Calculated properties

* Ge(100) grown on tetragonal ZrO2(001): r2SCAN+rVV10 work of separation 0.93 J/m^2, shortest nearest-neighbour distance across the interface 1.92 Å, interface dipole barrier 0.31 eV
* Ir(111) on Ti-ended Ti5Si3(10−11) (Mn5Si3 structure): r2SCAN+rVV10 (remark: this method failed its lab check) work of separation 5.08 J/m^2, work of adhesion (lesser of the work of separation and twice the metal surface energy) 5.08 J/m^2, Young contact angle θY 42 °
* Pm-3m NbRh3(111) on P6/mmm FeSn(0001): r2SCAN+rVV10 work of separation 4.54 J/m^2, shortest nearest-neighbour distance across the interface 2.62 Å, work function difference (NbRh3 minus FeSn) 0.45 eV
* AgInO2(11-20) grown on WS2(0001): r2SCAN+rVV10 work of separation 0.48 J/m^2, shortest nearest-neighbour distance across the interface 2.84 Å, interface dipole barrier 0.23 eV